Formula  Space group  System  Functional  γ_surf [J/m^2]
RbSn3Te4  Cmmm  (110) surface  r2SCAN+rVV10  0.26
(101) NbV₃C₂ surface  Imma  -  r²SCAN  2.82
(150) Y₂InGe₂ surface  Cmmm  -  r²SCAN  0.82
(102) MgZn₃Se₄ surface  I4̄2m  -  r²SCAN  0.44
(201̄) Ga₂Ti₇O₆ surface  C2/m  -  r²SCAN  1.21
(31̄2̄1) Ba₁₂SrAu₇ surface  R3̄  -  r²SCAN  0.37
Er4CuS3  Pm-3m  (100) surface  r²SCAN  0.83
RbMgCl3  P63/mmc  (10-12) surface  r2SCAN+rVV10  0.36